First-principles data

We ran r2SCAN+rVV10 on the reaction HfCl4 → HfCl3* + Cl* at a full inhibitor layer of 1,2-ethanedithiol (bound by ethanedithiol + OH* → C2H5S2* + H2O; 3.3 per nm²) on amorphous HfO2 with 6.7 OH per nm² (1.19 nm² cell) (remark: one patch of a glass that a learned potential made) and found that its Bader charge on the reacting O atom in the transition state is -1.27 e and its Bader charge on the reacting Cl atom in the transition state is -0.71 e.